Relaxed structures from a DFT study of the etch step (*N)2(*NH)Ge(NH2) + HF(g) + H2O(g) → (*N)2(*NH)GeF + H2O(g) + NH3(g) (HF replacing NH2, with H2O as the proton's relay; Ge in place of the reacting Si atom) on β-Si3N4(0001) with 6.0 NH2 and 6.0 NH per nm²

They can include metastable forms, forms that only their symmetry keeps from distorting, and reference structures, such as a clean host or a free molecule. Many lattices were held, and may come from another functional. Learned potentials proposed many of the starting structures, and made any amorphous part.

A slab (1 F, 1 Ge, 48 H, 69 N, 1 O and 44 Si atoms), relaxed in r2SCAN+rVV10 with the first 60 atoms held:
164
Lattice="13.1581 0 0 -6.5791 11.3953 0 0 0 25" pbc="T T F"
H 10.907 0.976 6
H 6.859 1.361 6
H 1.971 1.461 6
H 4.328 4.775 6
H 0.28 5.159 6
H 8.55 5.26 6
H -2.251 8.573 6
H 6.859 8.958 6
H 1.971 9.058 6
H 4.546 1.866 6.36
H -0.657 2.727 6.36
H 9.269 3.005 6.359
H -2.033 5.664 6.36
H 5.922 6.525 6.36
H 2.689 6.803 6.359
H 4.546 9.463 6.36
H -0.657 10.323 6.36
H -3.89 10.602 6.359
N 8.772 0 7.197
Si 10.487 0.212 7.197
Si 7.731 1.379 7.197
Si 1.52 2.207 7.197
N -0.203 2.392 7.197
N 4.609 2.426 7.197
N 8.752 2.779 7.197
N 2.193 3.798 7.197
Si 3.908 4.011 7.197
Si 1.152 5.177 7.197
Si 8.099 6.006 7.197
N -1.97 6.225 7.197
N 6.376 6.191 7.197
N 2.173 6.577 7.197
N -4.386 7.597 7.197
Si -2.672 7.809 7.197
Si 7.731 8.975 7.197
Si 1.52 9.804 7.197
N -0.203 9.989 7.197
N 4.609 10.023 7.197
N -4.406 10.375 7.197
N 4.386 0 8.649
N 10.985 1.02 8.649
N 1.97 1.372 8.649
N 6.783 1.406 8.649
Si 5.059 1.591 8.649
Si -1.152 2.42 8.649
Si 9.251 3.586 8.649
N -2.193 3.799 8.649
N 4.406 4.818 8.649
N 0.203 5.205 8.649
N 8.549 5.171 8.649
Si -1.52 5.389 8.649
Si 5.427 6.218 8.649
Si 2.672 7.384 8.649
N 4.386 7.597 8.649
N -2.173 8.617 8.649
N 1.97 8.969 8.649
N 6.782 9.003 8.649
Si 5.059 9.188 8.649
Si -1.152 10.017 8.649
Si -3.908 11.183 8.649
N 8.77 0.004 10.12
Si 10.488 0.2 10.099
Si 7.734 1.393 10.108
Si 1.502 2.211 10.082
N -0.222 2.397 10.103
N 4.615 2.414 10.096
N 8.756 2.796 10.094
Si 3.919 4.001 10.108
Si 1.16 5.194 10.109
Si 8.084 6.007 10.1
N -1.954 6.214 10.091
N 6.359 6.195 10.093
N 2.183 6.595 10.1
N 8.771 7.594 10.125
Si -2.666 7.798 10.105
Si 7.737 8.98 10.101
Si 1.507 9.81 10.099
N -0.216 9.984 10.093
N 4.618 10.013 10.093
N -4.387 10.37 10.084
N 2.193 3.798 10.152
N 1.961 1.33 11.493
Si -3.884 11.168 11.535
N 10.983 1 11.554
N 6.794 1.424 11.563
Si 5.076 1.581 11.554
Si -1.187 2.407 11.557
Si 9.237 3.613 11.554
N 10.96 3.803 11.634
N 4.415 4.81 11.562
N 0.225 5.217 11.572
N 8.53 5.186 11.554
Si -1.503 5.385 11.55
Si 5.421 6.22 11.557
Si 2.672 7.422 11.555
N 4.391 7.611 11.646
N -2.172 8.594 11.56
N 1.947 8.986 11.556
N 6.802 9.041 11.562
Si 5.08 9.201 11.56
Si -1.161 9.991 11.551
N -2.179 11.384 11.625
N 4.493 2.434 12.917
N 8.746 2.75 12.936
N -2.014 6.243 12.924
N 6.432 6.244 12.931
N 2.181 6.565 12.949
N -0.167 10.008 12.939
N 4.556 10.065 12.94
Si 10.451 0.237 13.022
Si 7.721 1.39 13.047
Ge 1.553 2.238 12.999
N -0.239 2.413 12.993
Si 3.94 4.043 13.042
Si 1.141 5.221 13.046
Si 8.127 6.028 13.019
Si -2.668 7.814 13.042
Si 7.735 8.978 13.027
Si 1.528 9.819 13.023
N -4.387 10.353 12.954
N 8.75 0.008 13.146
N -4.378 7.619 13.162
N 2.229 3.889 13.278
H 9.493 2.714 13.63
H -0.525 3.174 13.613
H -2.424 5.618 13.619
H 2.935 6.532 13.635
H 6.097 6.918 13.622
H 4.139 9.43 13.623
H -3.616 10.317 13.624
H -0.632 10.496 13.699
H 4.516 1.854 13.757
N 10.838 1.133 14.439
N 4.437 4.909 14.443
N 0.128 5.136 14.442
N 8.693 5.212 14.427
N 6.744 8.936 14.438
N 2.091 9.012 14.44
H 1.415 0.332 14.531
N 6.883 1.559 14.533
H 5.412 5.149 14.549
N -2.195 8.559 14.493
H 6.028 9.648 14.508
N 1.9 1.23 14.609
H 11.787 1.4 14.641
H 6.458 2.474 14.637
H 8.403 4.262 14.61
H -0.573 5.859 14.554
H 1.765 8.072 14.615
H -1.248 8.844 14.676
H 2.952 0.964 14.812
H 6.194 0.888 14.861
F 4.228 0.459 15.107
H -2.85 8.868 15.2
H 10.287 0.933 15.261
H 4.019 4.606 15.312
H 0.637 4.984 15.304
H 8.72 5.774 15.267
H 7.286 8.886 15.294
H 2.062 9.579 15.278
H 1.531 1.746 15.405
H -3.18 10.823 16.022
O -3.862 10.215 16.416
H -3.62 10.128 17.342

A slab (1 F, 1 Ge, 48 H, 69 N, 1 O and 44 Si atoms), relaxed in r2SCAN+rVV10 with the first 60 atoms held:
164
Lattice="13.1581 0 0 -6.5791 11.3953 0 0 0 25" pbc="T T F"
H 10.907 0.976 6
H 6.859 1.361 6
H 1.971 1.461 6
H 4.328 4.775 6
H 0.28 5.159 6
H 8.55 5.26 6
H -2.251 8.573 6
H 6.859 8.958 6
H 1.971 9.058 6
H 4.546 1.866 6.36
H -0.657 2.727 6.36
H 9.269 3.005 6.359
H -2.033 5.664 6.36
H 5.922 6.525 6.36
H 2.689 6.803 6.359
H 4.546 9.463 6.36
H -0.657 10.323 6.36
H -3.89 10.602 6.359
N 8.772 0 7.197
Si 10.487 0.212 7.197
Si 7.731 1.379 7.197
Si 1.52 2.207 7.197
N -0.203 2.392 7.197
N 4.609 2.426 7.197
N 8.752 2.779 7.197
N 2.193 3.798 7.197
Si 3.908 4.011 7.197
Si 1.152 5.177 7.197
Si 8.099 6.006 7.197
N -1.97 6.225 7.197
N 6.376 6.191 7.197
N 2.173 6.577 7.197
N -4.386 7.597 7.197
Si -2.672 7.809 7.197
Si 7.731 8.975 7.197
Si 1.52 9.804 7.197
N -0.203 9.989 7.197
N 4.609 10.023 7.197
N -4.406 10.375 7.197
N 4.386 0 8.649
N 10.985 1.02 8.649
N 1.97 1.372 8.649
N 6.783 1.406 8.649
Si 5.059 1.591 8.649
Si -1.152 2.42 8.649
Si 9.251 3.586 8.649
N -2.193 3.799 8.649
N 4.406 4.818 8.649
N 0.203 5.205 8.649
N 8.549 5.171 8.649
Si -1.52 5.389 8.649
Si 5.427 6.218 8.649
Si 2.672 7.384 8.649
N 4.386 7.597 8.649
N -2.173 8.617 8.649
N 1.97 8.969 8.649
N 6.782 9.003 8.649
Si 5.059 9.188 8.649
Si -1.152 10.017 8.649
Si -3.908 11.183 8.649
N 8.77 0.004 10.124
Si 10.489 0.201 10.1
Si 7.734 1.394 10.109
Si 1.502 2.209 10.086
N -0.222 2.4 10.101
N 4.615 2.411 10.1
N 8.754 2.797 10.093
Si 3.92 4 10.109
Si 1.159 5.192 10.108
Si 8.085 6.009 10.1
N -1.954 6.216 10.091
N 6.36 6.196 10.092
N 2.184 6.591 10.098
N -4.385 7.596 10.125
Si -2.664 7.799 10.104
Si 7.739 8.981 10.1
Si 1.508 9.81 10.098
N -0.216 9.984 10.09
N 4.619 10.013 10.093
N -4.385 10.372 10.086
N 2.193 3.796 10.152
N 1.956 1.329 11.503
N 1.956 8.981 11.55
Si -3.885 11.169 11.54
N 10.987 1.004 11.552
N 6.794 1.423 11.566
Si 5.077 1.58 11.561
Si -1.194 2.418 11.55
Si 9.232 3.616 11.551
N 10.952 3.811 11.629
N 4.419 4.805 11.563
N 0.223 5.221 11.571
N 8.528 5.189 11.554
Si -1.505 5.391 11.553
Si 5.422 6.216 11.557
Si 2.677 7.416 11.551
N 4.394 7.608 11.643
N -2.167 8.594 11.558
N 6.804 9.038 11.56
Si 5.082 9.197 11.557
Si -1.154 9.989 11.552
N -2.178 11.382 11.64
N 4.513 2.435 12.931
N 8.737 2.745 12.926
N -2.015 6.249 12.931
N 6.431 6.242 12.931
N 2.186 6.561 12.946
N -0.15 10.009 12.932
N 4.567 10.063 12.937
Si 10.467 0.238 13.022
Si 7.726 1.377 13.041
Ge 1.533 2.24 13.01
N -0.253 2.441 12.983
Si 3.941 4.041 13.046
Si 1.144 5.219 13.043
Si 8.124 6.026 13.021
Si -2.669 7.823 13.042
Si 7.731 8.971 13.027
Si 1.544 9.814 13.014
N -4.387 10.346 12.957
N 8.769 0.004 13.16
N -4.377 7.616 13.17
N 2.229 3.885 13.269
H 9.461 2.743 13.643
H -0.536 3.207 13.598
H -2.427 5.62 13.621
H 2.942 6.522 13.631
H 6.086 6.901 13.63
H 4.149 9.429 13.62
H -3.6 10.262 13.605
H -0.529 10.655 13.623
H 4.42 1.845 13.762
H 1.513 0.267 14.413
N 10.865 1.133 14.437
N 4.423 4.917 14.447
N 0.133 5.138 14.44
N 8.681 5.197 14.426
N 6.741 8.931 14.438
N 2.111 8.999 14.428
N 6.858 1.353 14.507
N -2.196 8.63 14.461
H 6.036 9.652 14.517
N 1.816 1.228 14.61
H 11.815 1.42 14.604
H 8.331 4.266 14.61
H 5.409 5.112 14.56
H -0.562 5.866 14.555
H 1.781 8.061 14.604
H -1.253 8.958 14.59
H 6.028 1.871 14.744
H 2.882 1.147 14.988
H 7.009 0.606 15.164
H -2.823 8.9 15.208
H 10.364 0.889 15.279
H 1.235 1.623 15.345
H 4.02 4.562 15.305
H 0.642 4.981 15.301
H 8.701 5.761 15.266
H 7.281 8.861 15.295
H 2.113 9.558 15.271
F 4.108 0.933 15.422
H -3.147 11.025 16.145
O -3.735 10.285 16.448
H -3.589 10.221 17.395

A slab (1 F, 1 Ge, 48 H, 69 N, 1 O and 44 Si atoms), relaxed in r2SCAN+rVV10 with the first 60 atoms held:
164
Lattice="13.1581 0 0 -6.5791 11.3953 0 0 0 25" pbc="T T F"
H 10.907 0.976 6
H 6.859 1.361 6
H 1.971 1.461 6
H 4.328 4.775 6
H 0.28 5.159 6
H 8.55 5.26 6
H -2.251 8.573 6
H 6.859 8.958 6
H 1.971 9.058 6
H 4.546 1.866 6.36
H -0.657 2.727 6.36
H 9.269 3.005 6.359
H -2.033 5.664 6.36
H 5.922 6.525 6.36
H 2.689 6.803 6.359
H 4.546 9.463 6.36
H -0.657 10.323 6.36
H -3.89 10.602 6.359
N 8.772 0 7.197
Si 10.487 0.212 7.197
Si 7.731 1.379 7.197
Si 1.52 2.207 7.197
N -0.203 2.392 7.197
N 4.609 2.426 7.197
N 8.752 2.779 7.197
N 2.193 3.798 7.197
Si 3.908 4.011 7.197
Si 1.152 5.177 7.197
Si 8.099 6.006 7.197
N -1.97 6.225 7.197
N 6.376 6.191 7.197
N 2.173 6.577 7.197
N -4.386 7.597 7.197
Si -2.672 7.809 7.197
Si 7.731 8.975 7.197
Si 1.52 9.804 7.197
N -0.203 9.989 7.197
N 4.609 10.023 7.197
N -4.406 10.375 7.197
N 4.386 0 8.649
N 10.985 1.02 8.649
N 1.97 1.372 8.649
N 6.783 1.406 8.649
Si 5.059 1.591 8.649
Si -1.152 2.42 8.649
Si 9.251 3.586 8.649
N -2.193 3.799 8.649
N 4.406 4.818 8.649
N 0.203 5.205 8.649
N 8.549 5.171 8.649
Si -1.52 5.389 8.649
Si 5.427 6.218 8.649
Si 2.672 7.384 8.649
N 4.386 7.597 8.649
N -2.173 8.617 8.649
N 1.97 8.969 8.649
N 6.782 9.003 8.649
Si 5.059 9.188 8.649
Si -1.152 10.017 8.649
Si -3.908 11.183 8.649
N 8.77 0.004 10.123
Si 10.489 0.201 10.1
Si 7.733 1.392 10.106
Si 1.502 2.208 10.089
N -0.222 2.397 10.103
N 4.612 2.413 10.096
N 8.752 2.796 10.095
N 2.19 3.797 10.146
Si 3.916 4.003 10.107
Si 1.159 5.193 10.108
Si 8.085 6.007 10.101
N -1.959 6.213 10.092
N 6.363 6.2 10.089
N 2.183 6.592 10.098
N -4.385 7.595 10.131
Si -2.666 7.797 10.099
Si 7.738 8.982 10.102
Si 1.509 9.809 10.098
N -0.215 9.983 10.09
N 4.622 10.016 10.093
N -4.382 10.37 10.087
N 1.957 1.327 11.505
Si 5.42 6.223 11.549
N 1.957 8.981 11.549
Si -3.886 11.169 11.543
N 10.981 1.003 11.554
N 6.789 1.416 11.559
Si 5.07 1.583 11.558
Si -1.187 2.411 11.556
Si 9.229 3.606 11.558
N 10.95 3.802 11.636
N 4.414 4.821 11.55
N 0.217 5.227 11.568
N 8.526 5.183 11.558
Si -1.508 5.381 11.552
Si 2.678 7.416 11.552
N 4.394 7.614 11.639
N -2.165 8.597 11.556
N 6.806 9.041 11.564
Si 5.082 9.2 11.559
Si -1.148 9.996 11.552
N -2.177 11.382 11.642
N 4.518 2.454 12.91
N 8.73 2.736 12.939
N -2.034 6.232 12.932
N 6.427 6.253 12.925
N 2.183 6.568 12.949
N -0.156 9.995 12.939
N 4.564 10.063 12.939
Si 10.46 0.234 13.021
Si 7.707 1.368 13.033
Ge 1.548 2.236 13.022
N -0.245 2.428 12.988
Si 3.941 4.057 13.035
Si 1.147 5.219 13.037
Si 8.114 6.025 13.019
Si -2.674 7.811 13.01
Si 7.73 8.977 13.032
Si 1.541 9.806 13.017
N -4.379 10.342 12.961
N 8.76 0.003 13.162
N 2.23 3.894 13.228
N -4.377 7.614 13.179
H 9.476 2.696 13.635
H -0.523 3.196 13.602
H -2.477 5.601 13.603
H 2.94 6.511 13.633
H 6.077 6.91 13.623
H 4.15 9.427 13.623
H -3.604 10.249 13.618
H -0.493 10.681 13.617
H 4.479 1.943 13.792
N 10.858 1.134 14.437
N 6.745 1.25 14.45
N 4.42 4.912 14.449
N 0.134 5.122 14.431
N 8.668 5.193 14.427
N -2.167 8.655 14.444
N 6.737 8.922 14.438
N 2.112 8.998 14.431
H 5.408 5.116 14.527
H -0.581 5.829 14.539
H -1.163 8.797 14.498
H 6.053 9.66 14.543
H 1.876 0.337 14.568
H 11.819 1.41 14.576
H 8.341 4.244 14.559
H 1.819 8.045 14.596
N 1.918 1.354 14.667
H 6.05 1.907 14.778
H 2.951 1.649 15.141
H 7.191 0.797 15.235
H 10.421 0.813 15.291
H 1.195 1.629 15.328
H 4.109 4.413 15.279
H 0.637 4.968 15.296
H 8.583 5.727 15.283
H -2.495 8.18 15.281
H 7.254 8.783 15.298
H 2.082 9.548 15.278
F 4.078 1.926 15.637
H -2.674 10.2 15.576
H 3.867 0.228 16.182
O -3.119 10.738 16.251

A slab (1 F, 1 Ge, 48 H, 69 N, 1 O and 44 Si atoms), relaxed in r2SCAN+rVV10 with the first 60 atoms held:
164
Lattice="13.1581 0 0 -6.5791 11.3953 0 0 0 25" pbc="T T F"
H 10.907 0.976 6
H 6.859 1.361 6
H 1.971 1.461 6
H 4.328 4.775 6
H 0.28 5.159 6
H 8.55 5.26 6
H -2.251 8.573 6
H 6.859 8.958 6
H 1.971 9.058 6
H 4.546 1.866 6.36
H -0.657 2.727 6.36
H 9.269 3.005 6.359
H -2.033 5.664 6.36
H 5.922 6.525 6.36
H 2.689 6.803 6.359
H 4.546 9.463 6.36
H -0.657 10.323 6.36
H -3.89 10.602 6.359
N 8.772 0 7.197
Si 10.487 0.212 7.197
Si 7.731 1.379 7.197
Si 1.52 2.207 7.197
N -0.203 2.392 7.197
N 4.609 2.426 7.197
N 8.752 2.779 7.197
N 2.193 3.798 7.197
Si 3.908 4.011 7.197
Si 1.152 5.177 7.197
Si 8.099 6.006 7.197
N -1.97 6.225 7.197
N 6.376 6.191 7.197
N 2.173 6.577 7.197
N -4.386 7.597 7.197
Si -2.672 7.809 7.197
Si 7.731 8.975 7.197
Si 1.52 9.804 7.197
N -0.203 9.989 7.197
N 4.609 10.023 7.197
N -4.406 10.375 7.197
N 4.386 0 8.649
N 10.985 1.02 8.649
N 1.97 1.372 8.649
N 6.783 1.406 8.649
Si 5.059 1.591 8.649
Si -1.152 2.42 8.649
Si 9.251 3.586 8.649
N -2.193 3.799 8.649
N 4.406 4.818 8.649
N 0.203 5.205 8.649
N 8.549 5.171 8.649
Si -1.52 5.389 8.649
Si 5.427 6.218 8.649
Si 2.672 7.384 8.649
N 4.386 7.597 8.649
N -2.173 8.617 8.649
N 1.97 8.969 8.649
N 6.782 9.003 8.649
Si 5.059 9.188 8.649
Si -1.152 10.017 8.649
Si -3.908 11.183 8.649
N 8.771 0.004 10.12
Si 10.489 0.201 10.1
Si 7.735 1.393 10.107
Si 1.501 2.213 10.079
N -0.222 2.4 10.104
N 4.614 2.414 10.095
N 8.757 2.797 10.096
N 2.193 3.799 10.15
Si 3.919 4.002 10.108
Si 1.16 5.195 10.109
Si 8.085 6.007 10.1
N -1.954 6.214 10.095
N 6.36 6.195 10.092
N 2.183 6.595 10.101
N 8.771 7.594 10.123
Si -2.667 7.798 10.105
Si 7.737 8.978 10.099
Si 1.509 9.81 10.099
N -0.215 9.981 10.092
N 4.619 10.013 10.094
N -4.388 10.368 10.081
N 1.964 1.33 11.486
Si 5.074 1.576 11.548
Si -1.16 9.99 11.549
Si -3.885 11.167 11.528
N 10.983 1.003 11.555
N 6.792 1.422 11.559
Si -1.186 2.408 11.56
Si 9.236 3.613 11.558
N 10.96 3.805 11.645
N 4.418 4.807 11.563
N 0.225 5.218 11.574
N 8.534 5.189 11.554
Si -1.502 5.389 11.557
Si 5.422 6.218 11.555
Si 2.674 7.42 11.557
N 4.393 7.61 11.648
N -2.178 8.596 11.561
N 1.953 8.986 11.556
N 6.804 9.04 11.56
Si 5.082 9.201 11.561
N -2.182 11.381 11.615
N 4.486 2.424 12.911
N 8.734 2.751 12.939
N -2.006 6.247 12.939
N 6.435 6.241 12.929
N -0.163 10.013 12.932
N 4.565 10.068 12.943
N -4.399 10.357 12.945
Si 10.454 0.238 13.024
Si 7.717 1.384 13.042
Ge 1.559 2.236 12.991
N -0.234 2.404 12.997
Si 3.946 4.04 13.046
Si 1.145 5.217 13.047
Si 8.13 6.031 13.018
N 2.185 6.562 12.954
Si -2.665 7.816 13.049
Si 7.736 8.979 13.023
Si 1.527 9.819 13.022
N 8.753 0.007 13.143
N -4.377 7.624 13.158
N 2.233 3.884 13.261
H 9.478 2.718 13.635
H -0.51 3.171 13.615
H -2.43 5.617 13.622
H 2.938 6.521 13.642
H 6.091 6.91 13.619
H 4.143 9.434 13.624
H 4.515 1.843 13.746
H -3.674 10.423 13.658
H -0.653 10.419 13.723
N 10.832 1.132 14.442
N 0.139 5.113 14.445
N 8.7 5.22 14.426
N 6.748 8.925 14.432
N 2.088 9.013 14.441
N 6.87 1.524 14.53
N 4.447 4.882 14.458
H 5.429 5.122 14.513
N -2.117 8.468 14.54
N 1.924 1.236 14.615
H 11.768 1.44 14.648
H 8.4 4.278 14.629
H -0.575 5.818 14.575
H 1.788 8.063 14.608
H -1.106 8.498 14.609
H 6.025 9.617 14.568
H 1.227 0.495 14.689
H 2.894 0.759 14.688
H 6.405 2.417 14.654
H 6.215 0.806 14.822
H -2.464 9.352 14.899
F 4.201 0.144 14.952
H 10.265 0.959 15.259
H 4.146 4.403 15.302
H 0.652 4.945 15.302
H 8.789 5.789 15.256
H 7.204 8.654 15.292
H 2.047 9.573 15.282
H 1.869 1.867 15.416
H 4.175 1.406 16.027
O 3.917 2.265 16.446
H 4.388 2.294 17.283

A slab (1 F, 1 Ge, 48 H, 69 N, 1 O and 44 Si atoms), relaxed in r2SCAN+rVV10 with the first 60 atoms held:
164
Lattice="13.1581 0 0 -6.5791 11.3953 0 0 0 25" pbc="T T F"
H 10.907 0.976 6
H 6.859 1.361 6
H 1.971 1.461 6
H 4.328 4.775 6
H 0.28 5.159 6
H 8.55 5.26 6
H -2.251 8.573 6
H 6.859 8.958 6
H 1.971 9.058 6
H 4.546 1.866 6.36
H -0.657 2.727 6.36
H 9.269 3.005 6.359
H -2.033 5.664 6.36
H 5.922 6.525 6.36
H 2.689 6.803 6.359
H 4.546 9.463 6.36
H -0.657 10.323 6.36
H -3.89 10.602 6.359
N 8.772 0 7.197
Si 10.487 0.212 7.197
Si 7.731 1.379 7.197
Si 1.52 2.207 7.197
N -0.203 2.392 7.197
N 4.609 2.426 7.197
N 8.752 2.779 7.197
N 2.193 3.798 7.197
Si 3.908 4.011 7.197
Si 1.152 5.177 7.197
Si 8.099 6.006 7.197
N -1.97 6.225 7.197
N 6.376 6.191 7.197
N 2.173 6.577 7.197
N -4.386 7.597 7.197
Si -2.672 7.809 7.197
Si 7.731 8.975 7.197
Si 1.52 9.804 7.197
N -0.203 9.989 7.197
N 4.609 10.023 7.197
N -4.406 10.375 7.197
N 4.386 0 8.649
N 10.985 1.02 8.649
N 1.97 1.372 8.649
N 6.783 1.406 8.649
Si 5.059 1.591 8.649
Si -1.152 2.42 8.649
Si 9.251 3.586 8.649
N -2.193 3.799 8.649
N 4.406 4.818 8.649
N 0.203 5.205 8.649
N 8.549 5.171 8.649
Si -1.52 5.389 8.649
Si 5.427 6.218 8.649
Si 2.672 7.384 8.649
N 4.386 7.597 8.649
N -2.173 8.617 8.649
N 1.97 8.969 8.649
N 6.782 9.003 8.649
Si 5.059 9.188 8.649
Si -1.152 10.017 8.649
Si -3.908 11.183 8.649
N 8.771 0.003 10.122
Si 10.489 0.201 10.1
Si 7.734 1.392 10.109
Si 1.502 2.21 10.084
N -0.222 2.398 10.103
N 4.615 2.413 10.097
N 8.757 2.796 10.093
N 2.192 3.797 10.147
Si 3.918 4 10.109
Si 1.16 5.194 10.109
Si 8.083 6.008 10.099
N -1.954 6.216 10.093
N 6.36 6.197 10.092
N 2.182 6.594 10.1
N 8.771 7.595 10.127
Si -2.667 7.797 10.101
Si 7.737 8.981 10.099
Si 1.509 9.809 10.1
N -0.215 9.982 10.093
N 4.617 10.013 10.093
N -4.384 10.368 10.084
N 1.959 1.327 11.494
Si 9.243 3.613 11.549
Si -1.159 9.996 11.55
Si -3.887 11.167 11.537
N 10.982 1.004 11.554
N 6.795 1.42 11.564
Si 5.076 1.583 11.558
Si -1.184 2.41 11.559
N -2.195 3.809 11.636
N 4.414 4.81 11.56
N 0.224 5.223 11.572
N 8.533 5.187 11.553
Si -1.5 5.39 11.555
Si 5.417 6.217 11.553
Si 2.671 7.417 11.558
N 4.39 7.61 11.646
N -2.173 8.598 11.555
N 1.948 8.983 11.557
N 6.8 9.035 11.559
Si 5.077 9.198 11.559
N -2.181 11.383 11.631
N 4.5 2.434 12.918
N 8.755 2.748 12.928
N 6.429 6.24 12.927
N -2.016 6.25 12.936
N -0.167 10.001 12.941
N 4.559 10.066 12.939
Si 10.452 0.238 13.023
Si 7.727 1.392 13.045
Ge 1.556 2.23 13.007
N -0.238 2.413 12.992
Si 3.944 4.042 13.047
Si 1.147 5.212 13.045
Si 8.12 6.02 13.017
N 2.183 6.562 12.955
Si -2.677 7.822 13.023
Si 7.729 8.975 13.022
Si 1.53 9.816 13.023
N -4.394 10.346 12.952
N 8.751 0.006 13.147
N -4.384 7.613 13.179
N 2.231 3.881 13.253
H 9.502 2.709 13.622
H -0.515 3.18 13.61
H -2.444 5.619 13.616
H 2.941 6.51 13.637
H 6.08 6.904 13.619
H 4.135 9.431 13.618
H -3.621 10.282 13.62
H -0.622 10.51 13.693
H 4.509 1.863 13.769
N 10.841 1.129 14.439
N 0.137 5.11 14.442
N 8.682 5.194 14.424
N -2.244 8.707 14.434
N 6.729 8.922 14.425
N 2.097 9.011 14.439
H 1.372 0.342 14.53
N 6.906 1.576 14.537
N 4.423 4.893 14.461
H 6.01 9.623 14.543
N 1.892 1.217 14.609
H 11.783 1.432 14.627
H 6.437 2.473 14.614
H 8.393 4.236 14.569
H 5.403 5.121 14.552
H -0.561 5.829 14.573
H 1.801 8.06 14.606
H -1.273 8.858 14.659
H 2.954 0.955 14.829
H 6.242 0.892 14.889
F 4.246 0.742 15.227
H 10.289 0.953 15.265
H 4.067 4.451 15.307
H 0.65 4.927 15.296
H 8.635 5.73 15.28
H -2.789 8.516 15.263
H 7.179 8.677 15.295
H 2.072 9.57 15.282
H 1.578 1.767 15.409
H 3.896 2.006 16.215
O 3.445 2.788 16.625
H 3.727 2.792 17.543

A slab (1 F, 1 Ge, 48 H, 69 N, 1 O and 44 Si atoms), relaxed in r2SCAN+rVV10 with the first 60 atoms held:
164
Lattice="13.1581 0 0 -6.5791 11.3953 0 0 0 25" pbc="T T F"
H 10.907 0.976 6
H 6.859 1.361 6
H 1.971 1.461 6
H 4.328 4.775 6
H 0.28 5.159 6
H 8.55 5.26 6
H -2.251 8.573 6
H 6.859 8.958 6
H 1.971 9.058 6
H 4.546 1.866 6.36
H -0.657 2.727 6.36
H 9.269 3.005 6.359
H -2.033 5.664 6.36
H 5.922 6.525 6.36
H 2.689 6.803 6.359
H 4.546 9.463 6.36
H -0.657 10.323 6.36
H -3.89 10.602 6.359
N 8.772 0 7.197
Si 10.487 0.212 7.197
Si 7.731 1.379 7.197
Si 1.52 2.207 7.197
N -0.203 2.392 7.197
N 4.609 2.426 7.197
N 8.752 2.779 7.197
N 2.193 3.798 7.197
Si 3.908 4.011 7.197
Si 1.152 5.177 7.197
Si 8.099 6.006 7.197
N -1.97 6.225 7.197
N 6.376 6.191 7.197
N 2.173 6.577 7.197
N -4.386 7.597 7.197
Si -2.672 7.809 7.197
Si 7.731 8.975 7.197
Si 1.52 9.804 7.197
N -0.203 9.989 7.197
N 4.609 10.023 7.197
N -4.406 10.375 7.197
N 4.386 0 8.649
N 10.985 1.02 8.649
N 1.97 1.372 8.649
N 6.783 1.406 8.649
Si 5.059 1.591 8.649
Si -1.152 2.42 8.649
Si 9.251 3.586 8.649
N -2.193 3.799 8.649
N 4.406 4.818 8.649
N 0.203 5.205 8.649
N 8.549 5.171 8.649
Si -1.52 5.389 8.649
Si 5.427 6.218 8.649
Si 2.672 7.384 8.649
N 4.386 7.597 8.649
N -2.173 8.617 8.649
N 1.97 8.969 8.649
N 6.782 9.003 8.649
Si 5.059 9.188 8.649
Si -1.152 10.017 8.649
Si -3.908 11.183 8.649
N 8.771 0.002 10.123
Si 10.493 0.201 10.107
Si 7.738 1.389 10.098
Si 1.501 2.208 10.097
N -0.223 2.393 10.103
N 4.616 2.414 10.093
N 8.755 2.795 10.093
N 2.192 3.798 10.144
Si 3.914 4.001 10.106
Si 1.16 5.192 10.107
Si 8.084 6.006 10.102
N -1.954 6.216 10.093
N 6.361 6.193 10.092
N 2.181 6.594 10.098
N -4.385 7.594 10.129
Si -2.666 7.797 10.098
Si 7.737 8.979 10.099
Si 1.51 9.807 10.101
N -0.217 9.986 10.094
N 4.617 10.011 10.091
N -4.387 10.369 10.084
N 1.966 1.34 11.511
Si 5.07 1.583 11.548
Si 9.247 3.614 11.545
Si -3.9 11.176 11.537
N 10.978 0.998 11.563
N 6.79 1.415 11.551
Si -1.183 2.401 11.564
N -2.195 3.804 11.632
N 4.418 4.804 11.558
N 0.223 5.222 11.568
N 8.534 5.185 11.556
Si -1.498 5.383 11.55
Si 5.419 6.214 11.554
Si 2.669 7.414 11.558
N 4.388 7.602 11.645
N -2.174 8.602 11.556
N 1.949 8.983 11.558
N 6.797 9.017 11.553
Si 5.075 9.192 11.555
Si -1.157 10 11.551
N -2.186 11.387 11.645
N 4.538 2.452 12.922
N 8.745 2.746 12.919
N -2.025 6.242 12.929
N 6.428 6.223 12.932
N 2.174 6.555 12.949
N -0.162 9.999 12.94
N 4.563 10.06 12.928
N -4.416 10.331 12.931
Si 7.741 1.377 12.999
N -0.239 2.419 12.99
Si 3.923 4.048 13.037
Si 1.147 5.196 13.04
Si 8.119 6.004 13.029
Si -2.689 7.81 13.004
Si 7.715 8.963 13.022
Si 1.537 9.81 13.031
Si 10.47 0.232 13.055
Ge 1.55 2.182 13.078
N 8.753 0.007 13.164
N -4.388 7.605 13.183
N 2.226 3.867 13.255
H -0.523 3.172 13.619
H -2.47 5.608 13.597
H 2.928 6.526 13.636
H 6.078 6.885 13.626
H 4.2 9.43 13.643
H 4.28 1.825 13.679
H 9.427 2.794 13.672
H -3.701 10.355 13.651
H -0.606 10.51 13.698
H 6.238 2.402 14.4
N 4.414 4.916 14.441
N 0.126 5.111 14.429
N 8.699 5.213 14.444
N 6.725 8.91 14.431
N 2.09 9.008 14.446
N 10.909 0.984 14.515
N 6.862 1.602 14.501
H -0.589 5.817 14.538
N -2.179 8.63 14.469
N 2.067 1.281 14.625
H 11.8 1.444 14.601
H 5.393 5.123 14.577
H 1.795 8.064 14.642
H -1.169 8.618 14.587
H 6.062 9.657 14.589
H 1.505 0.436 14.709
H 8.461 4.267 14.71
H 6.274 0.852 14.871
H 3.704 0.433 15.108
H -2.215 10.409 15.055
H 10.212 1.334 15.162
H 3.968 4.624 15.3
H 0.605 4.923 15.3
H 8.752 5.8 15.265
H -2.604 8.182 15.276
H 7.195 8.641 15.285
H 2.163 9.578 15.278
O -2.037 11.346 15.291
H 1.83 1.886 15.409
H 7.89 2.037 15.426
F 8.68 2.435 15.967
